| formula | symmetry | system | functional | remark | result | measured |
|---|---|---|---|---|---|---|
| Pt5Si2 | I4/mcm | - | DFT (r2SCAN) | - | magnetic moment per atom 0.0 μB per atom | - |
| WPt | No. 123 | (1 0 0) face | DFT-PBE | - | surface formation energy 2.5 J m⁻² | - |
| Y2Fe2Br | No. 187 | - | DFT-PBE | - | cell volume per atom 22 Å³/atom | - |
| Cs2NbVO6 | Pmc21 | no spin | DFT (r2SCAN) | - | cell volume per atom 20 Å³/atom | - |
| EuSF | No. 129 | - | DFT (r2SCAN) | - | mass density 6.36 g cm⁻³; energy relative to the most stable decomposition products 76 meV per atom; E_coh 4.91 eV/atom; DOS at the Fermi level 0.89 per eV per atom | density = 6.669 g/cm³ (tetragonal PbFCl type, X-ray density) |
| β-MgSO4 | - | - | DFT (r2SCAN) | - | electronic part of the relative permittivity at the r²SCAN level 2.47 | - |
| GaSb, doped with 10^19.62 cm⁻³ Be, grown at 400 °C with anion share 0.45 | - | - | HSE (33% exact exchange) defect energies in mass action | an upper limit | log10(compensating charge concentration [cm^-3]) 12 | - |
| CaPaRu2 | Fm-3m | - | DFT (r2SCAN) | - | magnetic moment per atom 0.0 μB per atom | - |